Relaxed structures from a DFT study of these cases:
- N on Si's site with added H near the interface of SiO2 on Si0.75Ge0.25(001) strained to Si
- N on Si's site near the interface of SiO2 on Si0.75Ge0.25(001) strained to Si

They can include metastable forms and reference structures, such as a clean host or a free molecule. Learned potentials proposed many of the starting structures, and made any amorphous part.

A periodic cell (Ge20H7NO69Si112, charge -2), relaxed in r2SCAN:
209
Lattice="10.8886 0 0 0 10.8886 0 0.5327 0.1803 30.2467" pbc="T T T"
O 2.811 8.229 0.116
O 8.326 2.748 0.229
Si 1.655 7.138 0.587
Si 3.931 9.347 0.622
Si 1.289 1.315 0.713
Si 4.406 4.138 0.672
Si 7.256 1.605 0.766
Si 9.437 3.808 0.849
Si 7.464 7.415 0.764
Si 9.15 9.131 0.755
Si 2.81 5.451 1.841
Si 5.582 8.241 1.926
Si 2.837 0.073 1.962
Si 8.333 5.562 1.967
Si 0.105 8.239 1.963
Si 5.702 2.805 2.069
Si 8.3 10.886 2.086
Si 0.048 2.635 2.175
Si 4.212 6.815 3.249
Si 4.225 1.438 3.321
Si 1.508 4.102 3.31
Si 1.484 9.586 3.336
Si 7.024 4.192 3.401
Si 9.708 6.851 3.371
Si 6.859 9.588 3.389
Si 9.617 1.312 3.52
Si 2.887 8.21 4.641
Si 2.894 2.803 4.698
Ge 0.153 5.454 4.745
Ge 5.555 5.497 4.736
Si 8.308 8.242 4.692
Ge 5.526 0.06 4.778
Si 8.332 2.803 4.775
Ge 0.143 10.86 4.831
Ge 1.542 1.436 6.138
Si 4.215 4.122 6.142
Ge 1.553 6.874 6.117
Ge 6.964 6.902 6.14
Si 4.17 9.54 6.125
Ge 6.947 1.458 6.161
Si 9.683 4.111 6.171
Si 9.619 9.531 6.182
Si 8.316 0.067 7.54
Si 0.159 2.781 7.535
Si 5.573 2.803 7.537
Si 2.897 5.487 7.517
Si 8.325 5.486 7.504
Si 5.551 8.245 7.518
Si 11.015 8.2 7.507
Si 2.873 10.917 7.517
Si 4.221 1.42 8.863
Si 9.66 1.467 8.905
Si 1.573 4.092 8.875
Si 6.975 4.143 8.874
Si 9.681 6.836 8.866
Si 4.207 6.878 8.894
Si 1.493 9.56 8.855
Si 6.936 9.593 8.866
Ge 0.184 5.439 10.221
Si 8.308 8.22 10.178
Ge 11.032 10.944 10.237
Ge 5.57 0.083 10.268
Si 2.938 2.773 10.283
Si 8.349 2.874 10.301
Ge 5.579 5.477 10.261
Si 2.84 8.237 10.259
Ge 6.988 6.865 11.643
Si 4.178 9.599 11.633
Si 9.624 9.571 11.553
Ge 1.564 1.409 11.673
Ge 6.945 1.522 11.675
Si 4.265 4.117 11.717
Si 9.733 4.199 11.733
Ge 1.519 6.817 11.691
Si 10.777 8.07 12.915
Si 5.567 8.272 12.931
Si 8.264 10.896 12.923
Si 11.105 2.791 13.045
Si 2.943 5.456 13.101
Si 8.558 5.775 13.092
Si 2.859 10.875 13.104
Si 5.669 2.9 13.178
N 9.457 7.197 13.695
Si 9.682 1.317 14.205
Si 1.395 9.312 14.261
Si 7.01 9.474 14.296
Si 4.332 6.928 14.38
Si 4.278 1.405 14.509
Si 1.576 4.107 14.479
Si 7.241 4.299 14.521
Si 8.532 7.846 15.127
Si 10.908 10.676 15.489
Si 8.502 2.645 15.727
Si 2.774 8.074 15.724
Ge 10.999 5.454 15.82
Ge 5.925 5.83 15.848
Ge 5.661 10.825 15.809
Si 3.105 2.936 15.904
O 1.08 0.696 16.353
Si 9.412 9.443 16.762
Si 10.242 3.542 17.021
Si 4.36 4.553 17.026
Si 3.971 9.6 17.013
Si 7.401 1.022 17.051
Si 1.862 6.36 17.139
H 7.713 8.156 17.346
Si 0.903 1.881 17.438
O 2.427 2.476 17.381
O 8.383 10.621 17.392
O 3.2 5.533 17.681
H 3.107 10.607 17.685
Ge 6.734 7.084 17.853
O 10.06 8.728 18.11
O 5.201 3.833 18.243
O 6.978 1.834 18.435
H 9.772 3.811 18.4
O 1.177 6.998 18.499
Si 5.122 8.546 18.717
O 0.487 1.151 18.837
Si 10.649 7.539 19.037
Si 6.439 3.226 19.073
O 9.579 6.311 19.18
O 7.634 4.321 19.267
Si 8.028 5.897 19.478
O 5.813 9.804 19.556
O 4.313 7.686 19.867
Si 10.958 1.192 20.379
O 10.97 8.143 20.518
O 5.861 2.915 20.55
O 9.347 1.126 20.688
O 0.649 2.563 20.994
O 7.861 6.225 21.084
Si 5.598 10.361 21.054
O 0.69 10.735 21.057
O 4.557 0.702 21.156
O 3.263 2.969 21.199
Si 4.694 2.286 21.455
Si 4.452 7.681 21.47
Si 10.883 9.359 21.56
O 7.016 10.911 21.588
O 1.59 4.936 21.709
Si 8.59 0.223 21.811
Si 1.803 3.312 21.821
O 9.306 9.66 21.84
O 5.483 6.575 22.05
O 2.973 7.309 22.004
O 4.987 9.143 21.954
Si 6.97 6.066 22.417
Si 2.288 6.021 22.683
O 6.953 4.513 22.89
O 5.163 2.528 22.995
O 0.718 8.984 22.953
O 8.771 0.929 23.257
O 1.63 2.765 23.334
O 3.476 5.196 23.412
O 7.526 6.949 23.669
Si 6.18 3.455 23.84
O 1.254 6.554 23.806
H 2.096 3.19 24.06
Si 0.566 7.969 24.188
O 9.903 7.696 24.45
Si 8.112 1.171 24.701
O 7.195 2.502 24.655
O 5.351 4.303 24.947
Si 3.946 5.083 24.94
Si 8.479 7.185 24.954
O 7.22 10.758 25.128
O 1.227 8.591 25.513
O 2.767 4.189 25.603
O 4.089 6.556 25.575
O 9.33 1.437 25.733
O 8.659 5.78 25.754
O 7.907 8.329 25.961
O 5.406 8.864 25.978
H 2.763 10.545 25.976
Si 6.869 9.56 26.17
O 0.738 2.714 26.416
Si 2.074 9.418 26.614
Si 4.522 7.677 26.663
Si 10.133 2.243 26.875
Si 2.016 3.579 26.892
O 9.314 3.604 27.221
Si 8.932 5.184 27.235
O 3.184 8.387 27.237
O 3.083 2.627 27.64
O 6.922 10.233 27.647
O 5.226 4.209 27.677
O 1.074 9.995 27.747
O 1.613 4.822 27.827
O 5.38 6.882 27.796
O 10.155 6.035 27.907
O 5.37 1.498 27.965
O 10.319 1.203 28.105
O 7.569 5.368 28.075
Si 4.549 2.853 28.284
Si 5.99 5.484 28.361
Si 6.148 0.281 28.723
Si 0.556 5.574 28.792
Si 11.024 10.795 28.798
O 9.929 9.771 29.413
O 1.353 6.789 29.497
O 5.09 10.238 29.517
H 7.72 7.355 29.573
O 7.214 0.985 29.7
O 10.903 4.496 29.85
O 4.437 3.136 29.871
H 2.338 2.466 29.993
O 5.751 5.402 29.961
O 0.994 0.387 30.069

A periodic cell (Ge20H7NO69Si112, charge -1, net moment 1 μB), relaxed in r2SCAN:
209
Lattice="10.8886 0 0 0 10.8886 0 0.5327 0.1803 30.2467" pbc="T T T"
O 2.809 8.224 0.132
O 8.323 2.742 0.241
Si 1.65 7.13 0.583
Si 3.932 9.345 0.615
Si 1.281 1.307 0.701
Si 4.404 4.136 0.656
Si 9.147 9.128 0.748
Si 7.25 1.595 0.76
Si 9.438 3.808 0.841
Si 7.456 7.407 0.753
Si 2.809 5.446 1.839
Si 5.581 8.236 1.928
Si 2.832 0.072 1.957
Si 8.327 5.56 1.965
Si 0.101 8.235 1.962
Si 5.694 2.8 2.061
Si 8.298 10.882 2.086
Si 0.049 2.635 2.171
Si 4.208 6.809 3.248
Si 4.22 1.435 3.319
Si 1.503 4.103 3.312
Si 1.478 9.587 3.332
Si 7.012 4.189 3.396
Si 9.703 6.848 3.374
Si 6.854 9.587 3.394
Si 9.619 1.31 3.514
Si 2.881 8.21 4.642
Si 2.888 2.799 4.703
Ge 0.149 5.454 4.748
Ge 5.548 5.491 4.735
Si 8.3 8.237 4.707
Ge 5.52 0.061 4.779
Si 8.328 2.798 4.774
Ge 0.139 10.859 4.83
Ge 1.534 1.432 6.141
Si 4.212 4.119 6.144
Ge 1.547 6.873 6.118
Ge 6.951 6.89 6.143
Si 4.164 9.541 6.125
Ge 6.942 1.456 6.162
Si 9.679 4.107 6.17
Si 9.616 9.533 6.186
Si 8.312 0.071 7.546
Si 0.155 2.78 7.539
Si 5.571 2.801 7.542
Si 2.892 5.489 7.522
Si 8.32 5.481 7.51
Si 5.544 8.245 7.525
Si 11.014 8.202 7.512
Si 2.868 10.916 7.523
Si 4.214 1.423 8.866
Si 9.655 1.471 8.916
Si 1.567 4.093 8.879
Si 6.967 4.141 8.889
Si 9.676 6.838 8.867
Si 4.197 6.879 8.907
Si 1.487 9.562 8.864
Si 6.928 9.597 8.869
Ge 11.03 0.06 10.247
Ge 11.065 5.441 10.224
Si 8.302 8.222 10.179
Ge 5.56 0.082 10.272
Si 2.931 2.774 10.288
Si 8.342 2.872 10.321
Ge 5.57 5.477 10.268
Si 2.824 8.237 10.277
Ge 6.982 6.869 11.64
Si 4.166 9.604 11.639
Si 9.626 9.562 11.553
Ge 1.559 1.415 11.684
Ge 6.936 1.51 11.687
Si 4.258 4.117 11.724
Si 9.735 4.203 11.743
Ge 1.506 6.805 11.707
Si 10.772 8.066 12.93
Si 5.548 8.26 12.93
Si 8.268 10.889 12.928
Si 11.103 2.797 13.06
Si 2.929 5.446 13.117
Si 8.546 5.777 13.09
Si 2.856 10.883 13.115
Si 5.665 2.902 13.188
N 9.416 7.224 13.722
Si 9.677 1.322 14.214
Si 1.397 9.312 14.272
Si 6.957 9.495 14.295
Si 4.318 6.922 14.387
Si 4.27 1.419 14.524
Si 1.561 4.112 14.508
Si 7.239 4.298 14.527
Si 8.582 7.99 15.117
Si 10.942 10.711 15.497
Si 8.509 2.654 15.742
Si 2.773 8.076 15.737
Ge 10.995 5.477 15.842
Ge 5.649 10.845 15.833
Si 3.099 2.946 15.926
Ge 5.904 5.815 15.851
O 1.121 0.752 16.32
Si 9.47 9.5 16.813
Si 10.25 3.557 17.037
Si 4.356 4.55 17.049
Si 3.967 9.602 17.025
Si 7.403 1.034 17.065
Si 1.867 6.366 17.16
H 7.782 8.097 17.268
Si 0.914 1.898 17.449
O 2.437 2.498 17.415
O 8.386 10.629 17.402
O 3.208 5.545 17.694
H 3.098 10.597 17.709
Ge 6.769 7.08 17.825
O 10.076 8.739 18.14
O 5.211 3.838 18.252
O 6.979 1.836 18.445
H 9.774 3.814 18.414
O 1.19 7.011 18.517
Si 5.155 8.546 18.701
O 0.471 1.12 18.812
Si 6.446 3.229 19.088
Si 10.664 7.544 19.07
O 9.59 6.318 19.186
O 7.648 4.32 19.261
Si 8.041 5.893 19.479
O 5.838 9.802 19.538
O 4.377 7.652 19.841
Si 10.964 1.184 20.366
O 10.98 8.14 20.548
O 5.872 2.924 20.562
O 9.356 1.123 20.682
O 0.668 2.563 20.946
Si 5.612 10.357 21.04
O 0.705 10.734 21.047
O 4.574 0.702 21.133
O 7.849 6.229 21.075
O 3.273 2.966 21.192
Si 4.702 2.282 21.457
Si 4.466 7.668 21.451
Si 10.9 9.37 21.581
O 7.029 10.901 21.577
O 1.593 4.934 21.68
Si 8.598 0.227 21.815
Si 1.807 3.311 21.797
O 4.989 9.136 21.924
O 9.324 9.67 21.857
O 2.976 7.301 21.955
O 5.482 6.567 22.058
Si 6.97 6.058 22.419
Si 2.289 6.021 22.654
O 6.958 4.504 22.886
O 5.168 2.515 22.997
O 0.74 9.008 22.973
O 8.763 0.949 23.252
O 1.611 2.763 23.306
O 3.471 5.198 23.394
O 7.528 6.943 23.666
Si 6.18 3.452 23.841
O 1.257 6.56 23.775
H 2.07 3.184 24.039
Si 0.571 7.966 24.186
O 9.904 7.692 24.425
Si 8.108 1.175 24.701
O 7.189 2.505 24.669
O 5.344 4.309 24.936
Si 3.937 5.087 24.923
Si 8.486 7.183 24.946
O 7.222 10.756 25.121
O 1.217 8.557 25.533
O 2.758 4.192 25.588
O 4.079 6.558 25.563
O 9.328 1.433 25.734
O 8.67 5.779 25.748
O 7.916 8.328 25.953
O 5.411 8.857 25.967
H 2.74 10.536 25.959
Si 6.873 9.554 26.158
O 0.738 2.709 26.41
Si 2.069 9.407 26.613
Si 4.522 7.675 26.652
Si 10.133 2.24 26.872
Si 2.015 3.577 26.878
O 9.317 3.602 27.225
Si 8.935 5.182 27.229
O 3.192 8.391 27.239
O 3.085 2.626 27.626
O 6.923 10.225 27.64
O 5.234 4.201 27.67
O 1.615 4.816 27.823
O 5.378 6.876 27.785
O 1.076 9.985 27.755
O 10.154 6.034 27.908
O 5.369 1.491 27.965
O 10.322 1.2 28.105
O 7.572 5.37 28.071
Si 4.549 2.849 28.273
Si 5.992 5.481 28.347
Si 6.149 0.272 28.713
Si 0.558 5.568 28.782
Si 11.018 10.787 28.792
O 9.919 9.765 29.409
O 1.352 6.783 29.496
O 5.093 10.23 29.515
H 7.714 7.354 29.562
O 7.214 0.973 29.697
O 10.906 4.494 29.849
O 4.428 3.135 29.862
H 2.329 2.448 29.971
O 5.749 5.401 29.952
O 0.975 0.372 30.081

A periodic cell (Ge20H7NO69Si112, charge -1, net moment 1 μB), relaxed in r2SCAN:
209
Lattice="10.8886 0 0 0 10.8886 0 0.5327 0.1803 30.2467" pbc="T T T"
O 2.803 8.212 0.15
O 8.311 2.728 0.251
Si 4.393 4.122 0.643
Si 1.645 7.115 0.594
Si 3.925 9.333 0.633
Si 1.272 1.296 0.713
Si 7.238 1.578 0.765
Si 9.425 3.798 0.845
Si 7.441 7.398 0.769
Si 9.135 9.12 0.756
Si 2.8 5.428 1.847
Si 2.817 0.058 1.975
Si 8.308 5.546 1.98
Si 0.089 8.219 1.969
Si 5.567 8.222 1.952
Si 5.672 2.783 2.06
Si 8.28 10.868 2.101
Si 10.919 2.622 2.181
Si 4.201 1.425 3.335
Si 1.486 4.09 3.324
Si 4.188 6.792 3.265
Si 1.457 9.573 3.349
Si 6.985 4.17 3.406
Si 9.689 6.836 3.386
Si 6.837 9.575 3.416
Si 9.597 1.299 3.529
Si 2.864 2.785 4.722
Si 2.855 8.191 4.662
Si 8.288 8.224 4.723
Ge 5.497 0.049 4.801
Si 8.297 2.78 4.793
Ge 0.126 5.436 4.765
Ge 5.52 5.469 4.754
Ge 0.112 10.844 4.848
Ge 1.514 6.861 6.142
Ge 6.941 6.864 6.146
Si 4.141 9.523 6.145
Ge 1.505 1.42 6.161
Ge 6.912 1.442 6.194
Si 4.176 4.106 6.174
Si 9.649 4.088 6.188
Si 9.589 9.527 6.216
Si 8.291 5.456 7.535
Si 5.544 8.222 7.521
Si 10.977 8.185 7.542
Si 2.831 10.897 7.54
Si 8.282 0.063 7.588
Si 5.536 2.79 7.575
Si 11.003 2.757 7.566
Si 2.847 5.473 7.555
Si 4.17 1.403 8.886
Si 1.497 4.086 8.915
Si 6.94 4.12 8.931
Si 9.636 6.815 8.9
Si 4.2 6.863 8.894
Si 1.446 9.551 8.892
Si 6.904 9.564 8.901
Si 9.618 1.465 8.972
Si 2.844 8.232 10.244
Si 8.269 8.185 10.232
Si 2.863 2.749 10.295
Ge 10.989 5.424 10.292
Ge 5.535 5.462 10.297
Ge 5.52 10.939 10.281
Ge 10.969 10.909 10.303
Si 8.308 2.873 10.399
Ge 1.555 6.793 11.642
Si 9.59 9.491 11.637
Ge 1.485 1.415 11.715
Ge 6.899 1.44 11.714
Si 4.209 4.073 11.717
Ge 6.899 6.883 11.696
Si 4.107 9.616 11.666
Si 9.627 4.267 11.875
Si 10.98 8.114 12.897
Si 5.461 8.271 12.978
Si 8.218 10.829 12.996
Si 11.018 2.793 13.094
Si 2.892 5.418 13.095
Si 5.537 2.78 13.178
Si 2.81 10.91 13.152
Si 8.208 5.678 13.278
Si 9.617 1.294 14.252
Si 1.421 9.347 14.303
Si 4.248 6.875 14.388
N 8.783 6.893 14.44
Si 6.796 9.548 14.389
Si 1.545 4.077 14.491
Si 6.983 4.107 14.535
Si 4.166 1.414 14.563
H 9.653 6.501 14.889
Si 10.888 10.676 15.521
Si 8.125 8.062 15.581
Si 8.413 2.628 15.747
Ge 5.739 5.69 15.849
Si 2.762 8.068 15.758
Ge 11.097 5.428 15.888
Ge 5.54 10.908 15.909
Si 3.017 2.937 15.954
O 1.071 0.722 16.337
Si 9.4 9.544 16.902
Si 10.168 3.556 17.008
Si 7.338 1.055 17.125
Si 4.237 4.519 17.112
Si 3.942 9.561 17.091
Si 1.862 6.402 17.217
Si 0.821 1.883 17.439
O 2.335 2.494 17.436
Ge 6.93 7.139 17.479
O 8.335 10.68 17.495
O 3.148 5.543 17.801
H 3.04 10.472 17.85
O 10.006 8.786 18.234
O 5.11 3.788 18.28
H 9.733 3.829 18.396
O 6.933 1.863 18.5
O 1.172 7.096 18.534
Si 5.337 8.512 18.601
O 0.356 1.116 18.793
Si 6.404 3.28 19.087
O 7.59 4.391 19.133
Si 10.642 7.58 19.116
O 9.604 6.324 19.197
Si 8.016 5.958 19.342
O 5.936 9.806 19.458
O 4.738 7.508 19.772
Si 10.93 1.202 20.361
O 5.893 3.041 20.594
O 10.968 8.141 20.605
O 9.334 1.157 20.715
O 0.68 2.574 20.901
O 7.72 6.279 20.934
Si 5.632 10.382 20.942
O 4.63 0.76 21.008
O 0.69 10.754 21.025
O 3.282 2.975 21.202
Si 4.728 2.319 21.439
Si 4.554 7.654 21.371
O 1.592 4.944 21.632
Si 10.896 9.403 21.599
O 7.022 10.893 21.572
O 3.028 7.26 21.748
Si 8.581 0.244 21.833
Si 1.804 3.324 21.771
O 4.931 9.181 21.79
O 9.323 9.695 21.883
O 5.512 6.657 22.203
Si 7.011 6.089 22.377
Si 2.325 6.05 22.554
O 6.982 4.535 22.861
O 5.2 2.515 22.984
O 0.755 9.089 22.99
O 8.73 0.967 23.267
O 1.575 2.79 23.28
O 3.475 5.227 23.345
O 7.712 6.945 23.57
O 1.332 6.642 23.68
Si 6.194 3.486 23.819
H 2.026 3.215 24.016
Si 0.651 8.017 24.182
O 10.011 7.705 24.52
Si 8.087 1.204 24.718
O 7.195 2.553 24.678
O 5.336 4.345 24.896
Si 3.923 5.114 24.881
Si 8.556 7.196 24.925
O 7.189 10.795 25.144
O 1.354 8.598 25.501
O 2.746 4.217 25.555
O 4.054 6.573 25.551
O 9.318 1.44 25.743
O 8.676 5.794 25.746
O 7.925 8.349 25.888
O 5.417 8.845 25.955
Si 6.872 9.556 26.147
H 2.808 10.588 26.076
O 0.747 2.707 26.392
Si 4.532 7.665 26.649
Si 2.124 9.426 26.653
Si 10.145 2.241 26.868
Si 2.026 3.58 26.852
O 9.337 3.608 27.221
Si 8.95 5.188 27.222
O 3.229 8.393 27.284
O 3.106 2.628 27.582
O 6.92 10.191 27.647
O 5.278 4.167 27.656
O 1.622 4.796 27.829
O 5.396 6.847 27.76
O 1.068 9.953 27.766
O 10.173 6.036 27.9
O 5.364 1.459 27.968
O 10.342 1.197 28.098
O 7.595 5.368 28.079
Si 4.56 2.832 28.254
Si 6.01 5.459 28.337
Si 6.15 0.246 28.718
Si 0.563 5.554 28.784
Si 11.018 10.777 28.796
O 9.908 9.769 29.42
O 1.359 6.764 29.503
O 5.096 10.211 29.535
H 7.69 7.347 29.579
O 7.216 0.955 29.698
O 4.416 3.128 29.842
O 10.888 4.489 29.851
O 5.745 5.384 29.94
H 2.327 2.441 29.988
O 0.978 0.36 30.083

A periodic cell (Ge20H7NO69Si112), relaxed in r2SCAN:
209
Lattice="10.8886 0 0 0 10.8886 0 0.5327 0.1803 30.2467" pbc="T T T"
O 2.792 8.212 0.162
O 8.305 2.726 0.254
Si 4.383 4.12 0.633
Si 1.635 7.112 0.598
Si 3.922 9.33 0.63
Si 1.268 1.296 0.71
Si 7.23 1.575 0.763
Si 9.422 3.797 0.837
Si 7.431 7.398 0.767
Si 9.127 9.121 0.751
Si 2.791 5.424 1.848
Si 2.811 0.057 1.974
Si 8.3 5.545 1.975
Si 0.072 8.215 1.975
Si 5.558 8.219 1.954
Si 5.66 2.781 2.058
Si 8.269 10.865 2.102
Si 10.912 2.62 2.179
Si 4.188 1.425 3.339
Si 1.473 4.088 3.326
Si 4.175 6.791 3.266
Si 1.444 9.573 3.346
Si 6.973 4.172 3.401
Si 9.666 6.832 3.397
Si 6.822 9.575 3.419
Si 9.585 1.3 3.527
Si 2.846 2.782 4.728
Si 2.838 8.191 4.661
Si 8.258 8.219 4.737
Ge 5.479 0.044 4.806
Si 8.283 2.781 4.788
Ge 0.11 5.431 4.772
Ge 5.504 5.467 4.752
Ge 0.096 10.842 4.847
Ge 1.501 6.859 6.145
Ge 1.482 1.416 6.167
Ge 6.897 1.445 6.188
Si 4.162 4.106 6.174
Si 9.628 4.085 6.197
Ge 6.892 6.87 6.168
Si 4.112 9.524 6.151
Si 9.572 9.522 6.213
Si 8.262 5.461 7.532
Si 10.964 8.185 7.541
Si 8.258 0.055 7.577
Si 10.981 2.749 7.58
Si 5.518 2.786 7.572
Si 2.835 5.472 7.56
Si 5.477 8.22 7.559
Si 2.807 10.895 7.553
Si 4.15 1.407 8.889
Si 1.494 4.081 8.913
Si 6.914 4.124 8.926
Si 9.613 6.821 8.889
Si 1.427 9.541 8.911
Si 6.862 9.579 8.892
Si 9.597 1.434 8.975
Si 4.129 6.862 8.965
Si 8.239 8.205 10.201
Si 2.858 2.754 10.308
Ge 10.973 5.423 10.263
Ge 5.52 5.46 10.316
Si 2.739 8.217 10.346
Ge 5.484 10.943 10.293
Ge 10.961 10.896 10.325
Si 8.274 2.848 10.369
Si 9.513 9.519 11.639
Ge 1.485 1.407 11.723
Ge 6.849 1.48 11.71
Si 4.175 4.103 11.74
Ge 6.912 6.898 11.686
Si 4.092 9.6 11.687
Si 9.65 4.2 11.804
Ge 1.369 6.789 11.777
Si 5.476 8.266 12.99
Si 8.185 10.895 12.983
Si 11.03 2.787 13.106
Si 2.843 5.434 13.13
Si 10.652 8.062 13.073
Si 5.557 2.854 13.196
Si 8.365 5.711 13.161
Si 2.779 10.881 13.162
N 9.306 7.123 14.13
Si 9.612 1.311 14.265
Si 1.331 9.306 14.34
Si 4.243 6.883 14.388
Si 6.845 9.548 14.368
Si 1.54 4.066 14.532
Si 7.083 4.218 14.547
Si 4.187 1.414 14.573
H 9.939 6.532 14.791
Si 8.344 8.171 15.507
Si 10.926 10.746 15.562
Si 8.433 2.655 15.77
Ge 5.773 5.741 15.847
Si 2.756 8.075 15.754
Ge 5.572 10.892 15.91
Si 3.054 2.945 15.979
Ge 11.087 5.377 15.982
O 1.153 0.812 16.284
Si 9.48 9.649 16.975
Si 7.338 1.082 17.137
Si 10.175 3.516 17.094
Si 4.274 4.55 17.114
Si 3.969 9.547 17.081
Si 1.878 6.434 17.231
Ge 7.079 7.158 17.388
Si 0.89 1.893 17.471
O 2.394 2.526 17.479
O 8.352 10.725 17.529
O 3.17 5.572 17.779
H 3.095 10.449 17.883
O 5.132 3.834 18.293
O 10.024 8.818 18.278
O 6.931 1.895 18.5
H 9.744 3.773 18.483
O 1.217 7.157 18.541
Si 5.448 8.535 18.542
O 0.428 1.054 18.78
Si 6.427 3.319 19.095
O 7.622 4.422 19.095
O 9.672 6.336 19.198
Si 10.688 7.611 19.152
Si 8.084 5.972 19.335
O 5.986 9.856 19.384
O 4.914 7.487 19.705
Si 10.991 1.2 20.353
O 5.937 3.089 20.603
O 11.015 8.16 20.638
O 9.392 1.169 20.696
O 0.744 2.591 20.832
O 7.778 6.279 20.92
Si 5.678 10.412 20.882
O 4.684 0.792 20.961
O 0.745 10.768 21.046
O 3.33 2.994 21.191
Si 4.639 7.653 21.303
Si 4.774 2.341 21.434
O 7.071 10.907 21.51
O 1.64 4.963 21.592
O 3.109 7.242 21.639
Si 10.937 9.428 21.632
Si 1.844 3.345 21.738
O 4.971 9.194 21.697
Si 8.619 0.269 21.816
O 9.361 9.722 21.884
O 5.58 6.684 22.18
Si 7.069 6.098 22.374
Si 2.394 6.07 22.5
O 7.018 4.548 22.864
O 5.246 2.518 22.978
O 0.775 9.127 23.03
O 8.732 1.002 23.244
O 1.584 2.806 23.238
O 3.527 5.247 23.314
O 1.414 6.686 23.621
O 7.779 6.958 23.554
Si 6.225 3.5 23.824
H 2.011 3.228 23.99
Si 0.703 8.016 24.193
O 10.079 7.648 24.541
Si 8.106 1.216 24.71
O 7.221 2.57 24.69
O 5.351 4.353 24.889
Si 3.94 5.127 24.862
Si 8.6 7.195 24.929
O 7.211 10.805 25.13
O 2.751 4.235 25.527
O 4.068 6.581 25.542
O 1.405 8.581 25.516
O 9.347 1.435 25.725
O 8.662 5.793 25.756
O 7.979 8.373 25.867
O 5.459 8.832 25.934
Si 6.903 9.56 26.133
H 2.822 10.597 26.097
O 0.763 2.714 26.37
Si 4.566 7.665 26.64
Si 2.158 9.423 26.671
Si 2.039 3.591 26.829
Si 10.168 2.238 26.854
O 9.352 3.6 27.213
Si 8.957 5.177 27.225
O 3.279 8.404 27.294
O 3.119 2.637 27.556
O 6.93 10.192 27.637
O 5.298 4.159 27.653
O 5.43 6.838 27.745
O 1.632 4.795 27.821
O 1.091 9.931 27.784
O 10.182 6.03 27.894
O 5.363 1.45 27.968
O 10.37 1.189 28.081
O 7.614 5.346 28.104
Si 4.566 2.829 28.244
Si 6.026 5.45 28.336
Si 6.153 0.237 28.711
Si 0.57 5.547 28.777
Si 11.03 10.769 28.793
O 9.908 9.771 29.42
O 1.359 6.757 29.506
O 5.104 10.199 29.533
H 7.674 7.347 29.579
O 7.214 0.948 29.699
O 4.408 3.128 29.832
O 10.891 4.485 29.848
O 5.737 5.384 29.939
H 2.322 2.44 29.984
O 0.973 0.354 30.092
